- Ba2CuSn3 (Fmmm), (012) surface: r²SCAN surface energy σ 0.60 J/m2
- ordered Cd0.8Zn0.2O (I-4): r²SCAN maximum directional lattice thermal conductivity at 300 K from the Boltzmann transport equation with r2SCAN 7.97 W m⁻¹ K⁻¹
- FeMnSi2 (P2_1): r²SCAN formation energy -0.29 eV per atom
- CaGa2N2 (R-3m): r²SCAN atomic volume 13.2 Å³/atom